| compound | system | theory | remark | result |
|---|---|---|---|---|
| LaF3(0001) | ligand transfer F* + HCl → Cl* + HF, which hands Cl to a top La atom (originally bonded to 9 F), 1.33 nm² cell | HSE06-D3(BJ)//r²SCAN+rVV10 | not checked against measurements | energy of the most strongly bound state found (relative to the separated reactants) -1.05 eV; reaction energy (from the most strongly bound state found to the separated products) 0.75 eV |
| (110) facet of ZnF2 | ligand transfer F* + GeCl4 → Cl* + GeFCl3, which hands Cl to a top Zn atom (originally bonded to 5 F), 1.65 nm² cell | HSE06-D3(BJ)//r²SCAN+rVV10 | not checked against measurements | energy of the most strongly bound state found (relative to the separated reactants) -1.09 eV; reaction energy (from the most strongly bound state found to the separated products) 0.89 eV |
| (100) facet of HfF4 | ligand transfer F* + TiCl4 → Cl* + TiFCl3, which hands Cl to a top Hf atom (originally bonded to 6 F; already with 1 Cl in place of as many F), 1.52 nm² cell | RPBE//r²SCAN+rVV10 | not checked against measurements | energy of the most strongly bound state found (relative to the separated reactants) 1.29 eV; reaction energy (from the most strongly bound state found to the separated products) -0.88 eV |
| β-ZrF4(100) slab | ligand transfer F* + TiBr4 → Br* + TiFBr3, which hands Br to a top Zr atom (originally bonded to 6 F), 1.54 nm² cell | HSE06-D3(BJ)//r²SCAN+rVV10 | not checked against measurements | energy of the most strongly bound state found (relative to the separated reactants) -0.97 eV; reaction energy (from the most strongly bound state found to the separated products) 1.02 eV |
| fluorinated monoclinic HfO2(-111) surface at a F coverage of 18.3 nm⁻² | ligand transfer F* + AlCl(CH3)2 → Cl* + AlF(CH3)2, which hands Cl to a top Hf atom (originally bonded to 5 F and 3 O; already with 1 Cl in place of as many F), 1.31 nm² cell | HSE06-D3(BJ)//r²SCAN+rVV10 | not checked against measurements; the starting surface has a lower form; the surface is metastable, as it has a lower form | energy of the most strongly bound state found (relative to the separated reactants) -2.04 eV |
| hexacoordinate site on the (01-12) face of GaF3 | ligand transfer F* + SiHCl(CH3)2 → Cl* + SiHF(CH3)2, which hands Cl to a top Ga atom (originally bonded to 6 F), 2.01 nm² cell | rev-vdW-DF2//r²SCAN+rVV10 | not checked against measurements | energy of the most strongly bound state found (relative to the separated reactants) -1.78 eV; reaction energy (from the most strongly bound state found to the separated products) 1.19 eV |
| (100) facet of LiF | ligand transfer F* + BBr3 → Br* + BFBr2, which hands Br to a top Li atom (originally bonded to 5 F), 1.18 nm² cell | rev-vdW-DF2//r²SCAN+rVV10 | not checked against measurements | energy of the most strongly bound state found (relative to the separated reactants) -0.89 eV; reaction energy (from the most strongly bound state found to the separated products) 0.66 eV |
| MgF2(110) | ligand transfer F* + AlCl3 → Cl* + AlFCl2, which hands Cl to a top Mg atom (originally bonded to 5 F), 1.58 nm² cell | RPBE//r²SCAN+rVV10 | not checked against measurements | energy of the most strongly bound state found (relative to the separated reactants) -0.97 eV |
| F-terminated wurtzite ZnO(10-10) with 11.9 F/nm² | ligand transfer F* + TaCl5 → Cl* + TaFCl4, which hands Cl to a top Zn atom (originally bonded to 4 F and 1 O), 1.34 nm² cell | HSE06-D3(BJ)//r²SCAN+rVV10 | not checked against measurements; the surface is metastable, as it has a lower form | energy of the most strongly bound state found (relative to the separated reactants) -2.57 eV; reaction energy (from the most strongly bound state found to the separated products) 1.74 eV |
| fluorinated α-Al2O3(0001), with 10.2 F per nm² | ligand transfer F* + Al(CH3)3 → CH3* + AlF(CH3)2, which hands CH3 to a top Al atom (originally bonded to 2 O and 2 F), 1.37 nm² cell | ωB97M-V//r²SCAN+rVV10 | not checked against measurements; the starting site has a lower form | energy of the most strongly bound state found (relative to the separated reactants) -2.42 eV; reaction energy (from the most strongly bound state found to the separated products) 1.94 eV |
| fluorinated β-Ga2O3(010), with 11.6 F per nm² | ligand transfer F* + SiCl2(CH3)2 → Cl* + SiFCl(CH3)2, which hands Cl to a top Ga atom (originally bonded to 3 F and 2 O), 1.37 nm² cell | RPBE//r²SCAN+rVV10 | not checked against measurements; the surface is metastable, as it has a lower form | energy of the most strongly bound state found (relative to the separated reactants) -0.49 eV |
| α-AlF3(01-12) with one added AlF3 unit | ligand transfer F* + Zn(CH3)2 → CH3* + ZnF(CH3), which hands CH3 to the added Al atom (originally bonded to 5 F), 1.92 nm² cell | ωB97M-V//r²SCAN+rVV10 | not checked against measurements | energy of the most strongly bound state found (relative to the separated reactants) -1.77 eV; reaction energy (from the most strongly bound state found to the separated products) 2.42 eV |